Relaxed structures from a DFT study of interstitial C near the interface of Al2O3 on 4H-SiC(0001)

They can include metastable forms and reference structures, such as a clean host or a free molecule. Learned potentials proposed many of the starting structures, and made any amorphous part.

A periodic cell (Al50C76H4O81Si75, charge -2), relaxed in r2SCAN:
286
Lattice="11.0974 0 0 -0.4268 11.0892 0 0.2194 0.2714 24.2736" pbc="T T T"
C 8.134 0.76 0.139
C 10.306 3.046 0.229
C 6.478 6.625 0.224
C 0.417 8.179 0.211
C 5.573 9.572 0.217
C 0.06 0.079 0.322
C 7.273 3.695 0.256
C 3.417 7.492 0.325
C 8.665 8.903 0.274
C 2.547 10.423 0.324
C 5.142 1.391 0.399
C 2.168 2.291 0.396
C 4.262 4.463 0.37
C 1.261 5.205 0.375
C 9.421 5.943 0.436
Si 8.569 2.507 0.773
Si 5.522 3.2 0.817
Si 4.745 6.189 0.839
Si 6.88 8.354 0.802
Si 6.458 0.198 0.864
Si 7.694 5.387 0.903
Si 1.688 6.977 0.869
Si 3.901 9.179 0.935
Si 0.851 9.849 0.916
Si 8.977 10.664 0.853
Si 3.458 1.029 1
Si 0.424 1.836 0.95
Si 2.608 4.026 1.012
Si 10.673 4.709 1.043
Si 9.889 7.658 0.975
C 8.581 2.49 2.745
C 6.897 8.408 2.739
C 6.463 0.258 2.78
C 0.462 1.779 2.831
C 5.588 3.215 2.807
C 7.708 5.438 2.809
C 4.729 6.212 2.77
C 1.732 6.942 2.792
C 9.861 7.678 2.847
C 3.877 9.18 2.814
C 0.89 9.897 2.806
C 9.013 10.648 2.766
C 3.441 1.03 2.856
C 2.587 3.995 2.875
C 10.697 4.715 2.892
Si 1.735 0.535 3.445
Si 9.841 1.284 3.42
Si 6.876 2.003 3.395
Si 8.974 4.205 3.439
Si 6 4.948 3.407
Si 3.031 5.73 3.429
Si 8.141 7.166 3.418
Si 5.177 7.925 3.396
Si 2.172 8.663 3.429
Si 10.277 9.411 3.429
Si 7.309 10.131 3.401
Si 4.325 10.891 3.436
Si 3.899 2.763 3.452
Si 0.889 3.495 3.486
Si 0.042 6.45 3.465
C 1.745 0.536 5.337
C 9.855 1.281 5.327
C 6.876 2.006 5.316
C 3.884 2.758 5.349
C 8.994 4.225 5.34
C 6.009 4.977 5.321
C 3.033 5.724 5.334
C 8.147 7.188 5.323
C 5.171 7.936 5.311
C 2.179 8.669 5.329
C 10.285 9.419 5.325
C 7.306 10.139 5.31
C 4.315 10.891 5.332
C 0.896 3.494 5.366
C 0.046 6.455 5.352
Si 6.454 0.286 5.94
Si 5.601 3.25 5.942
Si 7.715 5.465 5.946
Si 4.743 6.212 5.949
Si 9.855 7.691 5.944
Si 6.873 8.422 5.947
Si 3.891 9.165 5.947
Si 0.898 9.9 5.949
Si 9.003 10.646 5.943
Si 3.458 1.034 5.951
Si 0.467 1.768 5.959
Si 8.567 2.505 5.954
Si 2.61 3.995 5.961
Si 10.706 4.726 5.963
Si 1.755 6.946 5.961
C 6.443 0.288 7.833
C 3.46 1.038 7.839
C 0.477 1.771 7.845
C 8.567 2.515 7.849
C 5.605 3.262 7.838
C 10.714 4.733 7.849
C 7.73 5.479 7.836
C 4.745 6.216 7.849
C 9.861 7.702 7.826
C 6.87 8.429 7.843
C 3.887 9.168 7.846
C 0.905 9.898 7.837
C 9.005 10.654 7.832
C 2.614 3.998 7.852
C 1.759 6.945 7.85
Si 8.139 0.785 8.468
Si 5.174 1.537 8.456
Si 2.189 2.273 8.473
Si 10.28 3 8.458
Si 7.301 3.772 8.489
Si 4.325 4.488 8.478
Si 1.33 5.221 8.482
Si 9.435 5.983 8.465
Si 6.456 6.703 8.487
Si 3.464 7.445 8.484
Si 0.472 8.171 8.468
Si 8.577 8.93 8.467
Si 5.593 9.658 8.491
Si 2.608 10.406 8.473
Si 10.721 11.129 8.456
C 5.173 1.552 10.327
C 10.272 2.994 10.336
C 9.457 6.007 10.335
C 8.579 8.947 10.347
C 10.73 11.122 10.339
C 8.122 0.787 10.367
C 2.196 2.284 10.386
C 7.308 3.798 10.411
C 4.325 4.488 10.381
C 1.334 5.212 10.386
C 6.467 6.705 10.381
C 3.459 7.448 10.386
C 0.486 8.165 10.359
C 5.586 9.659 10.404
C 2.61 10.421 10.374
Si 0.472 1.769 10.923
Si 8.555 2.514 10.919
Si 9.005 10.667 10.946
Si 6.406 0.305 11.009
Si 3.485 1.062 10.975
Si 5.605 3.261 11.001
Si 2.622 4.006 10.992
Si 10.698 4.736 10.954
Si 4.761 6.22 10.984
Si 1.753 6.926 10.996
Si 9.867 7.729 10.982
Si 6.881 8.429 11.025
Si 3.876 9.172 10.999
Si 0.909 9.885 10.961
Si 7.791 5.54 11.061
H 0.481 1.734 12.399
O 10.606 4.686 12.535
H 4.726 6.199 12.478
O 6.196 0.383 12.639
O 3.611 1.131 12.642
O 8.453 2.478 12.578
O 9.786 7.92 12.633
O 6.943 8.306 12.622
O 0.893 9.692 12.604
O 9.118 10.779 12.579
O 5.574 3.165 12.666
O 2.744 4.027 12.671
O 8.041 5.699 12.693
O 1.84 6.897 12.658
O 3.743 9.281 12.653
Al 4.278 10.89 13.545
Al 8.177 7.495 13.575
Al 6.901 2.393 13.749
Al 3.79 2.787 13.724
Al 9.332 4.208 13.652
Al 2.06 8.556 13.692
Al 10.263 9.509 13.714
Al 9.612 1.124 13.77
Al 2.586 5.48 13.946
O 10.319 2.723 14.18
O 10.594 11.236 14.396
O 7.991 1.075 14.593
O 7.731 3.81 14.604
O 8.782 8.973 14.618
O 2.763 10.276 14.62
O 2.151 1.912 14.727
O 5.04 1.856 14.705
O 2.947 7.162 14.714
O 3.881 4.37 14.803
O 0.532 8.834 14.813
O 1.241 4.688 14.933
Al 1.196 11.24 14.914
Al 0.734 2.944 15.034
O 9.728 5.401 14.984
O 5.26 10.379 15.095
O 7.592 6.925 15.214
Al 7.879 5.236 15.689
Al 6.706 11.219 15.751
Al 0.104 5.651 15.911
Al 3.917 9.668 16.075
Al 8.195 8.448 16.21
Al 4.787 1.51 16.42
Al 4.419 4.454 16.487
Al 2.908 7.252 16.475
O 11.128 2.478 16.626
O 1.044 6.972 16.61
Al 0.463 8.703 16.647
O 6.237 4.501 16.685
O 0.752 10.916 16.65
O 4.595 8.054 16.825
O 2.38 8.974 16.833
O 6.505 1.487 16.852
O 7.426 10.067 16.864
O 3.618 11.152 17.041
O 9.765 8.501 17.128
O 8.808 5.07 17.242
O 3.266 5.644 17.239
O 4.175 2.875 17.355
Al 7.008 3.097 17.545
O 0.224 4.893 17.56
Al 0.425 1.141 17.733
Al 10.105 3.621 17.706
O 7.36 7.512 17.695
Al 2.062 10.579 17.882
O 8.647 2.635 18.026
Al 5.681 7.781 18.204
Al 1.794 5.322 18.309
Al 8.749 6.536 18.301
O 2.073 1.221 18.503
O 0.642 9.155 18.583
Al 7.181 10.267 18.628
O 9.83 11.234 18.575
O 5.608 9.484 18.912
Al 3.44 2.328 18.984
O 2.258 3.751 18.962
Al 9.969 9.127 18.985
O 10.788 2.591 19.134
Al 9.298 1.473 19.341
O 6.35 3.465 19.251
O 2.791 10.001 19.349
O 7.567 0.786 19.412
O 5.42 6.441 19.45
O 9.891 7.306 19.4
O 4.881 1.154 19.505
O 1.613 6.564 19.578
O 8.242 9.323 19.587
O 8.271 5.541 19.656
Al 1.823 8.451 19.813
Al 4.382 10.451 19.764
Al 6.629 5.146 19.856
Al 6.358 1.896 20.101
Al 1.206 2.809 20.104
O 3.401 8.081 20.624
O 1.076 1.181 20.929
O 3.143 2.497 20.88
Al 9.494 6.287 20.916
Al 4.448 6.798 21.036
O 10.177 9.662 20.979
O 9.425 1.194 21.222
O 0.802 4.139 21.18
Al 1.462 5.861 21.331
O 3.261 5.477 21.403
Al 8.48 9.163 21.398
O 1.393 9.155 21.494
O 4.519 10.248 21.505
Al 10.432 11.316 21.523
O 6.631 5.236 21.597
O 0.009 6.937 21.697
O 8.332 7.421 21.708
O 6.907 2.209 21.772
O 9.463 4.835 21.935
O 5.748 7.813 21.851
O 7.219 10.33 21.954
Al 3.434 3.794 22.131
Al 3.048 9.274 22.058
Al 2.172 1.121 22.312
Al 8.085 0.951 22.418
Al 6.949 6.729 22.546
Al 0.026 8.544 22.503
Al 5.741 9.505 22.532
Al 6.652 3.833 22.725
Al 10.862 4.179 22.689
O 0.514 0.446 23.127
O 9.372 9.241 23.129
O 2.694 10.864 23.077
O 2.318 2.637 23.181
O 1.254 5.23 23.209
O 3.552 8.014 23.165
C 4.877 4.051 23.296
H 5.28 1.599 23.585
H 9.678 6.194 23.616

A periodic cell (Al50C76H4O81Si75, charge +2), relaxed in r2SCAN:
286
Lattice="11.0974 0 0 -0.4268 11.0892 0 0.2194 0.2714 24.2736" pbc="T T T"
C 4.322 4.331 0.049
C 8.205 0.806 0.117
Si 4.885 6.015 0.122
C 6.554 6.664 0.097
C 10.357 3.104 0.194
C 7.356 3.751 0.172
C 0.505 8.241 0.197
C 5.685 9.68 0.241
C 0.066 0.096 0.283
C 5.215 1.512 0.334
C 8.701 8.918 0.278
C 2.583 10.579 0.322
C 2.236 2.377 0.357
C 1.299 5.257 0.36
C 9.493 6.002 0.418
Si 3.944 9.283 0.692
Si 6.538 0.284 0.838
Si 8.642 2.523 0.765
Si 5.681 3.24 0.817
C 3.556 7.101 0.845
Si 6.912 8.441 0.796
Si 0.477 1.854 0.857
Si 7.772 5.44 0.86
Si 1.635 6.99 0.947
Si 0.898 9.943 0.911
Si 9.014 10.7 0.866
Si 3.515 1.133 0.996
Si 2.647 4.085 0.962
Si 10.713 4.743 1.047
Si 9.941 7.72 0.992
C 4.159 6.632 1.9
C 6.477 0.331 2.749
C 8.605 2.545 2.713
C 5.602 3.312 2.733
C 6.908 8.454 2.728
C 3.874 9.239 2.723
C 3.472 1.111 2.835
C 0.494 1.823 2.761
C 2.627 4.062 2.827
C 7.722 5.507 2.762
C 1.687 6.993 2.845
C 9.872 7.734 2.848
C 0.913 9.954 2.794
C 9.027 10.69 2.764
C 10.714 4.765 2.881
C 4.774 6.282 2.995
Si 1.757 0.589 3.429
Si 9.872 1.325 3.399
Si 6.907 2.048 3.38
Si 9.001 4.246 3.433
Si 8.159 7.234 3.428
Si 2.183 8.737 3.44
Si 10.298 9.469 3.439
Si 7.331 10.201 3.397
Si 4.333 10.95 3.403
Si 3.917 2.82 3.453
Si 0.896 3.52 3.46
Si 6.097 4.95 3.472
Si 0.006 6.504 3.509
Si 5.222 8.155 3.467
Si 2.863 5.735 3.556
C 1.758 0.583 5.312
C 9.869 1.327 5.297
C 6.881 2.06 5.282
C 3.904 2.811 5.328
C 0.913 3.533 5.334
C 9.003 4.27 5.317
C 6.03 5.015 5.324
C 8.153 7.232 5.314
C 5.173 8 5.327
C 2.188 8.714 5.327
C 10.297 9.461 5.319
C 7.312 10.186 5.291
C 4.321 10.932 5.297
C 3.026 5.765 5.377
C 0.042 6.494 5.368
Si 6.456 0.329 5.927
Si 3.466 1.072 5.941
Si 8.58 2.545 5.944
Si 9.015 10.691 5.939
Si 0.477 1.804 5.952
Si 5.614 3.285 5.959
Si 2.612 4.013 5.984
Si 10.715 4.761 5.969
Si 7.742 5.511 5.963
Si 4.756 6.259 5.965
Si 1.739 7.008 5.995
Si 9.859 7.739 5.962
Si 6.895 8.476 5.96
Si 3.883 9.225 5.967
Si 0.903 9.949 5.954
C 6.447 0.323 7.807
C 3.466 1.069 7.816
C 0.481 1.801 7.827
C 8.573 2.544 7.824
C 5.612 3.293 7.829
C 2.616 4.024 7.848
C 10.717 4.756 7.839
C 7.739 5.511 7.829
C 4.75 6.25 7.833
C 9.862 7.733 7.826
C 6.874 8.463 7.83
C 3.889 9.205 7.843
C 0.908 9.932 7.828
C 9.008 10.686 7.816
C 1.756 6.978 7.857
Si 5.177 1.561 8.446
Si 8.142 0.815 8.457
Si 2.191 2.293 8.469
Si 10.284 3.022 8.457
Si 7.315 3.799 8.483
Si 4.33 4.519 8.471
Si 1.325 5.245 8.486
Si 9.443 6.009 8.472
Si 6.463 6.735 8.485
Si 3.466 7.478 8.484
Si 0.47 8.209 8.478
Si 8.58 8.96 8.466
Si 5.599 9.693 8.484
Si 2.608 10.441 8.475
Si 10.723 11.159 8.455
C 8.121 0.803 10.348
C 5.175 1.57 10.31
C 10.272 3.004 10.328
C 9.456 6.017 10.335
C 8.572 8.959 10.334
C 10.727 11.14 10.333
C 2.197 2.296 10.368
C 7.321 3.814 10.391
C 4.328 4.51 10.357
C 1.324 5.222 10.38
C 6.462 6.726 10.359
C 3.456 7.464 10.37
C 0.48 8.187 10.358
C 5.588 9.681 10.382
C 2.609 10.443 10.367
Si 0.474 1.782 10.925
Si 8.559 2.522 10.917
Si 5.619 3.283 10.948
Si 8.998 10.675 10.925
Si 6.408 0.32 10.996
Si 3.485 1.08 10.97
Si 2.621 4.018 10.964
Si 10.685 4.74 10.968
Si 4.762 6.241 10.976
Si 1.747 6.939 10.976
Si 9.856 7.739 10.974
Si 6.872 8.446 11.019
Si 3.88 9.188 10.976
Si 0.907 9.905 10.969
Si 7.78 5.56 11.054
H 0.503 1.74 12.399
O 10.567 4.648 12.548
H 4.731 6.213 12.465
O 6.195 0.393 12.63
O 3.622 1.157 12.642
O 8.453 2.457 12.577
O 5.6 3.189 12.615
O 2.765 4.01 12.637
O 1.816 6.882 12.63
O 9.744 7.9 12.621
O 6.903 8.311 12.615
O 3.771 9.277 12.622
O 0.896 9.709 12.609
O 9.08 10.742 12.557
O 7.978 5.724 12.678
Al 4.254 10.852 13.497
Al 4.002 2.876 13.575
Al 8.102 7.427 13.562
Al 6.893 2.321 13.745
Al 9.352 4.058 13.678
Al 2.006 8.467 13.672
Al 10.162 9.427 13.689
Al 9.576 1.027 13.787
Al 2.549 5.391 13.942
O 10.33 2.597 14.19
O 10.488 11.1 14.437
O 7.964 1.01 14.61
O 5.114 1.887 14.638
O 7.718 3.739 14.593
O 8.692 8.909 14.611
O 2.718 10.129 14.608
O 3.926 4.354 14.728
O 2.875 7.05 14.715
O 0.462 8.712 14.735
O 2.054 1.656 14.896
Al 1.109 11.036 14.868
O 1.26 4.52 14.968
O 9.739 5.208 15.049
Al 0.723 2.77 15.093
O 5.147 10.443 15.143
O 7.622 6.812 15.24
Al 7.926 5.116 15.708
Al 6.687 11.154 15.77
Al 0.115 5.463 15.959
Al 3.817 9.565 16.048
Al 8.159 8.372 16.207
Al 4.726 1.304 16.256
Al 4.425 4.336 16.41
Al 2.832 7.114 16.471
Al 0.37 8.578 16.535
O 0.955 6.85 16.613
O 0.617 10.601 16.61
O 11.016 2.327 16.693
O 6.207 4.35 16.757
O 4.528 7.97 16.779
O 2.287 8.817 16.805
O 6.39 1.34 16.898
O 7.375 9.993 16.885
O 4.013 2.711 17.115
O 9.721 8.474 17.125
O 3.501 11.025 17.092
O 3.246 5.486 17.236
O 8.841 4.992 17.313
Al 0.276 0.841 17.557
O 0.306 4.677 17.618
Al 6.863 2.916 17.657
O 7.306 7.418 17.696
Al 10.028 3.516 17.753
Al 1.932 10.286 17.897
O 8.532 2.545 18.061
Al 5.643 7.768 18.125
Al 8.633 6.421 18.327
O 1.869 0.935 18.445
Al 1.859 5.132 18.35
Al 3.234 2.058 18.556
O 9.676 11.197 18.56
O 0.569 9.093 18.687
Al 7.115 10.304 18.652
Al 9.874 9.063 18.938
O 5.566 9.439 18.856
O 2.335 3.51 19.155
O 10.575 2.663 19.313
O 6.163 3.424 19.333
O 9.841 7.202 19.341
O 2.854 9.599 19.288
O 4.569 1.153 19.446
Al 9.166 1.433 19.415
O 5.29 6.467 19.459
O 7.341 0.789 19.561
O 1.766 6.43 19.584
O 8.168 9.291 19.578
Al 4.317 10.455 19.565
O 8.102 5.52 19.76
Al 6.444 5.092 19.883
Al 1.666 8.365 19.924
Al 0.976 2.901 20.139
Al 5.964 1.977 20.395
Al 9.488 6.328 20.864
Al 4.324 6.858 20.948
O 10.132 9.628 20.965
O 1.495 1.433 21.06
O 9.629 1.048 21.197
O 0.738 4.295 21.177
O 2.896 7.827 21.228
O 4.433 10.296 21.323
Al 1.616 5.948 21.396
Al 8.438 9.218 21.376
Al 10.814 11.263 21.45
O 1.277 9.553 21.492
O 4.453 2.491 21.579
O 3.491 5.377 21.552
O 0.038 7.022 21.618
O 8.299 7.425 21.624
O 6.473 5.111 21.74
O 7.248 2.324 21.767
O 5.596 7.776 21.831
O 9.306 4.766 21.998
O 7.148 10.312 21.974
Al 2.968 1.494 22.096
Al 2.935 9.52 22.085
Al 8.255 0.881 22.364
Al 6.916 6.776 22.395
Al 7.72 3.946 22.452
Al 3.988 3.974 22.513
Al -0.043 8.677 22.469
Al 5.561 9.555 22.547
Al 10.904 4.272 22.708
O 9.319 9.121 23.137
O 2.729 11.127 23.092
O -0.11 11.335 23.141
O 2.595 2.877 23.152
O 1.231 5.387 23.211
O 3.934 8.925 23.371
H 5.404 1.769 23.513
H 9.758 6.331 23.603

A periodic cell (Al50C76H4O81Si75, charge +2), relaxed in r2SCAN:
286
Lattice="11.0974 0 0 -0.4268 11.0892 0 0.2194 0.2714 24.2736" pbc="T T T"
C 8.155 0.777 0.116
C 4.243 4.359 0.077
C 3.358 7.52 0.149
C 10.305 3.06 0.211
C 7.297 3.724 0.2
C 6.435 6.623 0.195
C 0.394 8.197 0.188
C 5.559 9.609 0.164
C 0.032 0.065 0.28
C 5.157 1.498 0.315
C 2.185 2.304 0.347
C 8.637 8.891 0.255
C 2.565 10.455 0.263
C 1.263 5.215 0.357
C 9.426 5.963 0.423
Si 4.641 6.143 0.37
Si 6.469 0.247 0.791
Si 8.591 2.497 0.779
Si 5.601 3.25 0.814
Si 1.648 7.003 0.816
Si 6.854 8.386 0.766
Si 8.976 10.663 0.842
Si 0.432 1.813 0.866
Si 7.702 5.418 0.881
Si 3.904 9.186 0.869
Si 0.851 9.878 0.868
Si 3.47 1.052 0.963
Si 2.598 4.017 0.954
Si 10.676 4.717 1.035
Si 9.881 7.686 0.974
C 4.25 6.098 2.226
C 6.461 0.282 2.722
C 8.594 2.506 2.724
C 5.597 3.274 2.749
C 6.931 8.449 2.71
C 9.029 10.66 2.748
C 3.464 1.052 2.815
C 0.479 1.777 2.767
C 2.589 3.969 2.818
C 7.772 5.459 2.786
C 1.69 6.98 2.751
C 9.864 7.704 2.836
C 3.89 9.179 2.772
C 0.916 9.911 2.769
C 10.721 4.726 2.873
C 5.158 6.334 3.075
Si 1.749 0.543 3.42
Si 9.864 1.288 3.4
Si 6.895 2.001 3.371
Si 3.91 2.771 3.449
Si 9.028 4.203 3.441
Si 8.171 7.202 3.43
Si 2.176 8.688 3.428
Si 10.301 9.434 3.423
Si 7.34 10.186 3.388
Si 4.33 10.918 3.415
Si 0.876 3.466 3.463
Si 6.22 4.837 3.539
Si 2.783 5.679 3.451
Si 0.009 6.473 3.467
Si 5.278 8.175 3.509
C 1.759 0.548 5.307
C 9.872 1.295 5.298
C 6.883 2.019 5.28
C 3.906 2.771 5.324
C 0.915 3.5 5.333
C 9.016 4.236 5.324
C 3.047 5.736 5.289
C 0.057 6.465 5.338
C 8.158 7.203 5.317
C 5.188 7.981 5.347
C 2.192 8.682 5.314
C 10.301 9.432 5.308
C 7.317 10.159 5.286
C 4.324 10.903 5.303
C 6.051 4.962 5.366
Si 6.461 0.296 5.934
Si 3.465 1.04 5.944
Si 8.585 2.511 5.947
Si 4.761 6.226 5.948
Si 0.907 9.916 5.949
Si 9.021 10.662 5.938
Si 0.481 1.773 5.953
Si 5.614 3.232 5.972
Si 2.621 3.99 5.958
Si 10.727 4.733 5.965
Si 7.764 5.481 5.979
Si 1.757 6.971 5.966
Si 9.873 7.71 5.951
Si 6.91 8.451 5.973
Si 3.882 9.199 5.974
C 6.451 0.295 7.811
C 3.47 1.044 7.819
C 0.487 1.777 7.828
C 8.578 2.518 7.826
C 5.617 3.261 7.836
C 2.624 4.005 7.828
C 10.726 4.735 7.836
C 7.749 5.487 7.837
C 4.753 6.224 7.82
C 1.768 6.949 7.836
C 9.873 7.708 7.819
C 6.884 8.439 7.838
C 3.891 9.181 7.845
C 0.915 9.906 7.826
C 9.014 10.66 7.815
Si 8.147 0.789 8.46
Si 5.181 1.533 8.455
Si 2.197 2.275 8.466
Si 10.29 3.001 8.459
Si 7.322 3.773 8.485
Si 4.333 4.494 8.465
Si 1.336 5.224 8.478
Si 9.454 5.989 8.474
Si 6.469 6.71 8.484
Si 3.47 7.452 8.48
Si 0.481 8.181 8.472
Si 8.592 8.937 8.47
Si 5.603 9.667 8.489
Si 2.611 10.418 8.482
Si 10.729 11.135 8.457
C 8.124 0.784 10.348
C 5.181 1.551 10.316
C 10.277 2.989 10.334
C 4.333 4.492 10.349
C 9.465 6.005 10.334
C 8.582 8.942 10.338
C 10.733 11.121 10.334
C 2.205 2.284 10.367
C 7.327 3.799 10.388
C 1.336 5.208 10.372
C 6.47 6.705 10.36
C 3.462 7.445 10.369
C 0.49 8.166 10.358
C 5.591 9.658 10.383
C 2.613 10.427 10.375
Si 0.482 1.766 10.924
Si 8.559 2.505 10.92
Si 5.625 3.269 10.945
Si 9.002 10.662 10.932
Si 6.411 0.297 11.003
Si 3.492 1.068 10.981
Si 2.628 4.006 10.966
Si 10.698 4.731 10.962
Si 4.768 6.221 10.973
Si 1.756 6.922 10.985
Si 9.865 7.726 10.986
Si 6.879 8.427 11.019
Si 3.882 9.168 10.983
Si 0.911 9.886 10.973
Si 7.793 5.543 11.056
H 0.519 1.721 12.397
O 10.596 4.681 12.543
H 4.736 6.194 12.462
O 6.184 0.348 12.628
O 8.432 2.45 12.574
O 5.606 3.204 12.61
O 2.771 4.021 12.64
O 1.834 6.873 12.643
O 9.754 7.903 12.633
O 6.912 8.29 12.614
O 3.76 9.261 12.63
O 0.89 9.686 12.613
O 9.076 10.748 12.561
O 3.632 1.157 12.653
O 8.014 5.706 12.683
Al 4.252 10.835 13.495
Al 4.004 2.913 13.585
Al 8.12 7.442 13.576
Al 9.359 4.135 13.674
Al 2.001 8.492 13.699
Al 10.175 9.449 13.712
Al 9.572 1.066 13.768
Al 6.907 2.379 13.771
Al 2.551 5.444 13.939
O 10.332 2.645 14.135
O 10.502 11.144 14.412
O 7.967 1.045 14.616
O 5.146 1.964 14.645
O 7.741 3.785 14.602
O 8.698 8.932 14.623
O 2.711 10.16 14.614
O 3.935 4.419 14.729
O 2.872 7.108 14.737
O 0.465 8.748 14.788
O 2.055 1.73 14.875
Al 1.114 11.106 14.875
O 1.264 4.584 14.965
Al 0.71 2.838 15.056
O 9.758 5.266 15.054
O 5.149 10.48 15.147
O 7.612 6.842 15.245
Al 7.929 5.158 15.731
Al 6.689 11.192 15.78
Al 0.134 5.524 15.978
Al 3.822 9.632 16.075
Al 8.142 8.4 16.219
Al 4.744 1.392 16.251
Al 4.445 4.425 16.413
Al 2.846 7.183 16.494
O 10.951 2.409 16.626
Al 0.375 8.631 16.61
O 0.593 10.706 16.613
O 0.985 6.904 16.659
O 6.235 4.413 16.755
O 4.537 8.019 16.807
O 6.401 1.39 16.9
O 2.318 8.904 16.881
O 7.37 10.028 16.901
O 3.472 11.139 17.044
O 4.059 2.803 17.123
O 9.699 8.466 17.149
O 8.874 5.072 17.318
O 3.26 5.558 17.271
Al 0.224 0.964 17.549
O 0.332 4.719 17.632
Al 6.85 2.966 17.667
Al 10.024 3.585 17.737
O 7.296 7.462 17.718
Al 1.911 10.48 17.862
O 8.523 2.626 18.071
Al 5.631 7.792 18.18
Al 8.653 6.494 18.347
O 1.831 1.15 18.372
Al 1.866 5.196 18.39
O 9.66 11.232 18.549
Al 3.278 2.151 18.558
O 0.565 9.093 18.606
Al 7.11 10.328 18.674
O 5.534 9.494 18.871
Al 9.883 9.093 18.953
O 10.612 2.634 19.23
O 2.382 3.59 19.198
O 6.17 3.463 19.344
O 4.603 1.211 19.441
Al 9.143 1.478 19.387
O 9.821 7.262 19.42
O 2.65 10.071 19.392
O 5.369 6.459 19.49
O 7.357 0.824 19.563
O 8.179 9.324 19.609
Al 4.293 10.499 19.62
O 1.674 6.454 19.674
O 8.144 5.519 19.76
Al 1.764 8.421 19.789
Al 6.484 5.115 19.911
Al 1.011 2.839 20.072
Al 5.94 2.029 20.409
O 3.396 8.159 20.515
Al 9.428 6.293 20.904
O 1.493 1.366 21.024
Al 4.404 6.896 20.981
O 10.194 9.701 20.977
O 9.601 1.171 21.202
O 0.678 4.176 21.172
Al 1.475 5.824 21.402
Al 8.499 9.198 21.393
O 4.511 10.361 21.397
Al 11.137 0.276 21.474
O 1.35 9.061 21.478
O 4.398 2.535 21.574
O 3.408 5.493 21.59
O 10.999 6.837 21.742
O 8.272 7.409 21.692
O 7.183 2.335 21.794
O 6.448 5.144 21.763
O 5.676 7.861 21.874
Al 3.003 9.389 21.928
O 9.24 4.687 22.016
O 7.247 10.358 21.967
Al 2.964 1.425 22.086
Al 8.24 0.941 22.362
Al 3.888 4.022 22.524
Al 7.649 3.95 22.492
Al 6.885 6.78 22.514
Al -0.034 8.542 22.486
Al 5.723 9.604 22.453
Al 10.835 4.18 22.704
O 3.422 8.132 23.05
O 2.748 10.963 23.017
O 0.386 0.326 23.133
O 2.563 2.792 23.148
O 9.329 9.143 23.125
O 1.219 5.239 23.208
H 5.353 1.774 23.493
H 9.71 6.282 23.608
